Computed values

With LDA, we obtain for low quartz (silicon dioxide) a relative energy vs. the C2221 polymorph of -12.12 meV/atom.